DFT results

| Compound | Case | Theory | Remark | Initial-state energy relative to the isolated neutral dangling bond and gas-phase H₂O [eV] | Energy of the transition state with respect to the neutral dangling bond plus free H₂O [eV] | Final-state energy relative to the isolated neutral dangling bond and gas-phase H₂O [eV] |
|---|---|---|---|---|---|---|
| interfacial Ge dangling bond (Si₂Ge back-bonds) at SiO₂ on unstrained Si₀.₇₅Ge₀.₂₅(001) | 0.9 Å into the Si0.75Ge0.25 from interface 1, total charge 0, reaction: Ge• + H2O → Ge-OH + H | hybrid DFT (HSE06) | one path at one site in one model; the released atom ends up bonded, not free; an end point may not be fully relaxed; not checked against measurements | 0.29 | 1.18 | 0.49 |